First-principles data

- TaOsAlGe [P4/nmm]: DFT-r2SCAN G 125 GPa, Young's modulus 313 GPa
- Rb2SiBr4 [P21/m]: DFT-HSE06 calculated minimum direct energy gap 4.12 eV, bandgap calculated with spin–orbit coupling (SOC) 4.04 eV
- Rb2Cd2AsI3 [P-4m2]: r2SCAN+rVV10 formation energy per atom -1.0 eV per atom
- YWB4 [Pbam]: DFT-r2SCAN formation energy per atom -0.6 eV per atom
- Y2BiO2 [I4/mmm]: r2SCAN+rVV10 cell volume per atom 20 Å3/atom
- Zr36Au16SiC18P [Pm]: DFT-r2SCAN magnetization M 0.0 μ_B/atom
- SrMgBe4N4 (strontium magnesium beryllium nitride) [P4/mcc]: DFT-HSE06 formation energy per atom -1.0 eV per atom
- CoRhGe2 (cobalt rhodium germanide) [C2/m]: DFT-r2SCAN (remark: the magnetic order is undecided) maximum local magnetic moment 0.52 μ_B, net magnetization 0.00 T, absolute value of the spin polarization at E_F 0.00 %, energy of the lowest non-ferromagnetic order relative to the ferromagnetic state -3 meV per magnetic atom
- CsLiHfTe3 (cesium lithium hafnium telluride) [Cmcm]: r2SCAN+rVV10 cell volume per atom 32 Å3/atom
- Pb3CdS4 (lead cadmium sulfide) [C2/m]: DD-r2SCANH with spin-orbit coupling calculated band gap 1.0 eV
- Pd-Zn compound PdZn3 [I4/mmm], (1 1 2) face, slab: large: RPBE RPBE adsorption energy of H 0.13 eV, energy of adsorption of CO (GGA-RPBE) -0.44 eV, RPBE ΔΔE_ads (H − CO) 0.58 eV
- Y3BiO7 (yttrium bismuth oxide) [Cmcm]: DFT-r2SCAN formation energy per atom -3.0 eV per atom